First-principles data

tetragonal Co2 Hf1 Ni2 Zn2 Zr1 (P4̄m2) | HSE06 (remark: doubtful: it includes the strain energy of another functional's geometry) | energy of mixing from ZrCoNiZn and HfCoNiZn in the F-43m structure: 0.265 meV/atom